| Compound | Case | Functional | Remark | Result |
|---|---|---|---|---|
| clean AlN(10-10) surface after uptake of 19.4 H atoms/nm² | simulation cell with a 0.93 nm² cross-section parallel to the surface | r2SCAN+rVV10 | a rebuilt layer, which a real surface needn't reach; from a provisional projection | initial-state average ICOHP of the back bonds to Al left unbroken, for surface N that gains 1 added H neighbors -6.42 eV; ⟨ICOHP⟩ of intact N–Al backbonds, after modification, surface N with 1 added H -5.50 eV |
| O adsorbed on clean Al(110), coverage 17.8 nm⁻² | simulation cell with a 0.90 nm² cross-section parallel to the surface | r2SCAN+rVV10 | a rebuilt layer, which a real surface needn't reach; from a provisional projection | back-bond strength as mean ICOHP before modification, Al–Al bonds that stay intact at surface Al bonding to 3 added O -2.14 eV; final-state average ICOHP of the unbroken back bonds to Al of surface Al atoms having 3 added O neighbors -1.36 eV |
| α-Al2O3(0001) (initially bare) at a coverage of 7.3 HF/nm² | simulation cell with a 1.37 nm² cross-section parallel to the surface | r2SCAN+rVV10 | a rebuilt layer, which a real surface needn't reach; from a provisional projection | initial-state average ICOHP of the back bonds to Al left unbroken, for surface O that gains 1 added H neighbors -5.60 eV; ⟨ICOHP⟩ of intact O–Al backbonds, after modification, surface O with 1 added H -4.41 eV |